First-principles data

At the r2SCAN+rVV10 level, a Na(110)/Nb4O5(100) stack shows a W_sep of 1.27 J/m2, a smallest cross-interface atomic separation of 2.22 Å and a contact potential difference V_CPD of -1.24 eV.